Within PBEsol, LuAl2Si2 (P-3m1) (biaxially strained by +1.6% in the (0001) plane) is found to have a D(E) averaged from about 0.2 eV below to about 0.2 eV above EF of 0.275 states/eV per atom, a strain energy of 4.492 meV per atom and an average in-plane stress (tensile positive) of 2.334 GPa.
Within PBEsol, InAl3N4 (P3m1) (biaxially strained by +1.6% in the (0001) plane) is found to have a mean atomic volume of 11.9 Å^3/atom.
Within MS-B86bl, HfNbSn2S4Se4 (P-1) is found to have a D(E) averaged from about 0.4 eV below to about 0.4 eV above EF of 0.245 states/eV per atom.
Within HISS, Hg3Zn3S2Te4 (P3m1) is found to have a mean atomic volume of 28.4 Å^3/atom.